DFT results

With r2SCAN, we obtain for an O atom (bonded to 1 Ga and 2 Zn; to 1 In, 1 Ga and 2 Zn without the defect; 3.61 Å from the defect) at interstitial H (charge -1; as a hydroxyl; nearest metals Ga at 2.3 Å, Zn at 2.5 Å, Ga at 2.7 Å, Ga at 2.8 Å and Zn at 3.0 Å) in low-density amorphous structure of InGaZnO4 at 4.75 grams per cubic centimetre (remark: such values missed their lab check; a learned potential made the glass; it may ionize in a larger cell; metals trap two of the electrons, and in HSE06 such forms are almost never as stable as charge +1; includes a lasting rearrangement of the glass) a ¹⁷O NMR quadrupolar coupling parameter C_Q of 3.04 MHz and an asymmetry η_Q of the quadrupole coupling tensor of 0.72.